Computed values

crystal  symmetry  functional  result  expt.
CsHF₂ (cesium hydrogen fluoride)  P6₃/mmc  r²SCAN  formation energy -2.4 eV atom⁻¹  CsHF2 (I4/mcm): formation enthalpy -923.8 kJ/mol, or -2.394 eV/atom (single crystal, 298 K)
MgSnH6  R-3  TASK  effective mass of electrons 0.33 m0  -